DFT results

Within harmonic transition-state theory on optB88-vdW//rev-vdW-DF2, the reaction Ru(cymene)* + O* → Ru(cyclo[C(C(CH3)2)CHCHC(CH3)CHCH])* + OH* on Ru(0001) (cymene: p-cymene) (remark: the same calculation in rev-vdW-DF2 missed its lab check on barriers; an adsorbate's ring lies on the surface, and has nearly left its metal; the barrier may be too low, as DFT didn't follow the whole path) is found to have a log10 of the backward rate constant in s⁻¹ (300 °C, per site at unit coverages) of 5.3.

the vapour-phase abstraction Al(CH$_{3}$CH(CH$_{3}$)O)(CH$_{3}$)$_{2}$ + O → Al(CH$_{3}$C(CH$_{3}$)O)(CH$_{3}$)$_{2}$ + OH was studied in transition-state theory with Eckart tunneling on PW6B95-D3(BJ)//ωB97X-D3(BJ) (remark: in ωB97M-V at 300 °C it's limited by collisions, so only an upper bound; overstated, as the saddle lies below the reactants; the pair may be trapped as a complex), where its log10 of the rate constant in cm³ molecule⁻¹ s⁻¹ (100 °C, high-pressure limit) equals -9.2, its log10 of the rate constant in cm³ molecule⁻¹ s⁻¹ (200 °C, high-pressure limit) equals -9.2, its log10 of the rate constant in cm³ molecule⁻¹ s⁻¹ (300 °C, high-pressure limit) equals -9.1 and its log10 of the rate constant in cm³ molecule⁻¹ s⁻¹ (400 °C, high-pressure limit) equals -9.1.

Within DFT-HSE06, the zinc-copper pair (Zn$_{Al}$–Cu$_{i}$) in alpha-alumina (charge +1, spin 1/2, about C1 symmetry, nucleus: Zn with 6 O at 1.93 to 2.13 Å and 1 Cu at 2.18 Å, part of the defect, 2.18 Å from the atom with the most spin) (remark: the isotropic part lacks core polarization) is found to have an isotropic ⁶⁷Zn hyperfine coupling a of -6.45 MHz and an axial ⁶⁷Zn hyperfine coupling b (A∥ = a + 2b) of 0.06 MHz.

the reaction MoOCl3* → MoOCl2* + Cl* on Mo(110) precovered with 8.0 Cl per nm² (1.12 nm² cell) was studied in harmonic transition-state theory on optB88-vdW//rev-vdW-DF2 (remark: the same calculation in rev-vdW-DF2 missed its lab check on clean surfaces' barriers; the barrier may be too high, as the path starts above the reactants' lowest state; may be too fast, as any rise to the separated fragments isn't counted), where its log10 of the reaction probability per collision from the gas (300 °C, if the layer doesn't block it) equals -7.9.

Copper replacing aluminum (Cu$_{Al}$) in niobium trialuminide (I4/mmm) (energetically preferred site among the inequivalent ones) was studied in optB86b-vdW on r2SCAN geometries (remark: not checked against measurements), where its solution energy (against bulk Cu and bulk Al) equals 0.56 eV.

the reaction HCHO* → HCO* + H* on Ir(111) precovered with 7.8 Cl per nm² (1.03 nm² cell) was studied in RPBE//rev-vdW-DF2 (remark: the layer rearranges into a higher form than its reference, and a lower one may exist; the search may have missed a lower arrangement of the layer; the clean surface's value is doubtful), where its energy of the transition state less that on the clean surface, both relative to the gas equals 1.16 eV.

Within r2SCAN+rVV10, a lone S adatom on an octahedrally coordinated (1T) ZrS$_{2}$ monolayer is found to have a distance to the nearest S atom (at its lowest site) of 2.07 Å, a height above the clean surface's outermost atom (at its lowest site) of 0.66 Å, a Bader charge (at its lowest site) of -0.52 e and a magnitude of its Hirshfeld spin moment (at its lowest site) of 0.00 μB.

The reaction O-H* + Ti(OiPr)4 → O-Ti(OiPr)3* + iPrOH (first ligand exchange) on hydroxylated m-HfO$_{2}$($\bar{1}$11) (2.3 terminal OH, 2.3 bridging OH and 2.3 H$_{2}$O per nm²) (1.31 nm² simulation cell) was studied in transition-state theory on HSE06-D3(BJ)//r2SCAN+rVV10 (remark: r2SCAN+rVV10 missed its lab check on barriers; a higher saddle may lie on the way), where its log10 of the rate constant of crossing the barrier in s⁻¹ (from the adsorbed state, 100 °C) equals 4.3, its log10 of the rate constant of crossing the barrier in s⁻¹ (from the adsorbed state, 200 °C) equals 6.1, its log10 of the rate constant of crossing the barrier in s⁻¹ (from the adsorbed state, 300 °C) equals 7.3 and its log10 of the rate constant of crossing the barrier in s⁻¹ (from the adsorbed state, 400 °C) equals 8.1.

Ni at the Σ5 (001) twist grain boundary in fcc Rh (substituting for Rh, 2.77 solute atoms per nm²) was studied in r2SCAN + Landauer transport (remark: this method missed its lab check on pure metals' clean boundaries; what a magnetic solute adds depends strongly on the functional; the functionals differ on the solute's moment; may not be converged), where its specific resistance added to the clean boundary's equals 0.060 fΩ m², its specific resistance equals 0.458 fΩ m², its mean electron reflection probability equals 52.2 % and its Landauer conductance per area equals 1.138 ×10¹⁵ S/m².

Within DFT-HSE06, Sb on N's site in wurtzite AlN (P63mc) (net spin 0 μB at charge 0 and 1 μB at charge -1) is found to have a transition level above valence band (0/-1) of 5.55 eV and a transition level below conduction band (0/-1) of 0.04 eV.

solution-phase oxidation of the Ge-Ge linkage of GeH(GeH$_{3}$)(OH)-GeH$_{3}$ (a molecular cluster representing germanium) by H$_{2}$O$_{2}$ together with HCl in water (1 mol dm⁻³ preassociated etchant, 3 further water molecules treated explicitly, oxidation in more than one elementary step) was studied in ωB97M-V/C-PCM//B3LYP-D4 (remark: this method missed its lab check; the change with temperature is unreliable; ωB97M-V's barriers for Ge and SiGe are far above those from measured etch rates), where its log10 of the Eyring rate per bond in s⁻¹ (80 °C, 1 mol/L of preassociated etchant) equals -5.0.

The tantalum-hydrogen pair (Ta$_{Hf}$–H$_{i}$) in HZO (Pc) (overall spin moment 1 μB when the defect charge is +1, 0 μB when it is 0, metastable arrangement when it is +1) was studied in DD-r2SCAN (remark: one charge is never the lowest (negative U); a lower electronic state was found; such values missed their lab check), where its relaxation energy (charge +1, from the geometry of charge 0) equals 2.50 eV and its relaxation energy (charge 0, from the geometry of charge +1) equals 3.17 eV.

The gallium-chromium pair (Ga$_{Si}$–Cr$_{i}$) in silicon (charge 0, spin 5/2, about C3v symmetry, nucleus: Si with 3 Si at 2.34 to 2.39 Å, 1 Ga at 2.47 Å and 1 Cr at 2.74 Å, 2.74 Å from the atom with the most spin, mean of 3 alike) was studied in r2SCAN on HSE06 geometries, where its net spin on the atom (in its Voronoi cell) equals 0.064 electrons.

A Hf atom (bonded to 5 O at 1.90 to 2.12 Å; 2.2 Å from the defect's centre; 1.6 Å into the amorphous HfO2 from the interface) at an O vacancy (charge +2; 0.5 Å into the amorphous In3GaZn2O8 from the interface) in a stack of amorphous HfO$_{2}$/amorphous In$_{3}$GaZn$_{2}$O$_{8}$ heterostructure was studied in HSE06 ΔSCF (remark: atoms' shifts narrowly missed their lab check; one small model of the interface; includes a wider rearrangement of the stack; the frozen core made Hf's shifts 21% too large in test molecules), where its core-level Hf 4f binding-energy shift (relative to the same atom without the defect) equals 0.59 eV.

Chlorine replacing carbon paired with vanadium replacing silicon in 4H-silicon carbide (4H polytype, charge 0, spin 1, on the quasi-cubic site of C and the quasi-cubic site of Si, about Cs symmetry, nucleus: C with 4 Si at 1.87 to 1.89 Å, 4.04 Å from the atom with the most spin, mean of 4 alike) was studied in DFT-HSE06, where its isotropic ¹³C hyperfine coupling a equals 2.94 MHz, its axial ¹³C hyperfine coupling b (A∥ = a + 2b) equals 0.48 MHz, its net spin on the atom (in its Voronoi cell) equals 0.006 electrons, its net s spin on the atom (in its PAW sphere) equals 0.001 electrons and its net p spin on the atom (in its PAW sphere) equals 0.003 electrons.

Within r2SCAN ΔSCF on r2SCAN+rVV10 geometries, a C atom (in CO; bonded to O, and to 2 W of the surface) of the adsorbed product of the step Co(C5H5)(CO)* → Co(C5H5)* + CO* (earlier: CoCp(CO)2 dissociates at its bond to CO) on bare W(110) (coverage 0.88 per nm²) (remark: its lab check passed, but had no case like this; the product may have lower forms) is found to have a core-level C 1s binding energy (from the Fermi level, calibrated to one measured line) of 284.99 eV.